Simulation summary

## NaSc2BiO6 in R3
r²SCAN+rVV10 results
calculated widest gap near the Fermi level: 2.558 eV
calculated gap between filled and empty levels: 2.269 eV

## P2Se in P21/m, Pb_P defect (next to 3 P), 1 in 16
r²SCAN+rVV10 results
calculated widest gap near the Fermi level: 0.216 eV
calculated gap between filled and empty levels: 0.000 eV